Computed values

formula & case & functional & remark & E$_{B}$(O 1s) − ⟨E$_{B}$(O 1s, defect-free film)⟩ [eV] \\
\hline
amorphous InGaZnO$_{4}$ & O atom (neighbours Ga at 1.89 Å (which has 4 O), Zn at 2.01 Å (4 O), Zn at 2.11 Å (4 O), In at 2.17 Å (5 O); 2.4 Å from the defect) at an O vacancy holding one H (charge +1; as H on metal; the missing O was bonded to 2 In and 1 Zn; nearest metals In at 2.1 Å, In at 2.1 Å, Zn at 2.3 Å, Ga at 2.9 Å and Zn at 3.1 Å) & LAK ΔSCF on r2SCAN geometries & not checked against measurements; a learned potential made the glass; the structure isn't a minimum in HSE06; without the cell's charged background, about 0.2 eV higher per unit of positive charge & 0.65 \\